Calculated properties

According to rVV10, NbS2Se2Sn (C2/m, no. 12) has a volume per atom of 23.1 Å3/atom.
At the r2SCAN level, a neutral Mo vacancy defect in Ge4MoSi4W3 (P4mm, no. 99) (48-atom cell, μi = μi(pure element)) shows a formation energy E_f of 3.69 eV.